HSE06-D3(BJ)//r²SCAN+rVV10 predicts that the reaction O-Ni(C5H5)* + NH3 → O-Ni(NH2)* + CpH (co-reactant's ligand exchange; following O-H* + NiCp2 → O-Ni(C5H5)* + CpH; the grafted Ni is bonded to one O of the surface) on α-cristobalite SiO2(101) surface with a single-silanol density of 4.9 nm⁻² (A = 1.63 nm² per surface cell) (remark: r2SCAN+rVV10 missed its lab check on barriers) has an activation barrier (from the adsorbed state) of 2.12 eV, a transition-state energy (relative to the separated reactants) of 1.09 eV, a reverse barrier (from the adsorbed products) of 0.43 eV and an overall barrier (largest rise from any state to a later one, desorption included) of 2.31 eV. rev-vdW-DF2//r²SCAN+rVV10 gives the reaction SiH2CH3* + H* → SiH2* + CH4(g) (elimination from an adsorbed fragment; the group's CH3 leaves with the other site's H) at two bonded surface atoms (Ge-SiH2CH3 and Ge-H) on otherwise H-covered Ge(110) (1.36 nm² cell) (remark: not checked against measurements) an activation barrier (from the start of the path) of 2.34 eV.